compound & symmetry & theory & calcium electric field gradient (Vzz) [×10²¹ V/m²] & (Vxx − Vyy)/Vzz at the Ca site & magnitude of CQ(Ca) [MHz] & highest zero-field quadrupole resonance frequency of the Ca nuclei [MHz] \\
\hline
rhombohedral In₂Cu₉Ca & R3̄m, No. 166 & DFT (r2SCAN) & 0.94 & 0.00 & 0.927 & 0.199 \\